Computed values

Sr2HfZrO6 (Fm-3m); B3LYP; calculated Eg (direct): 5.459 eV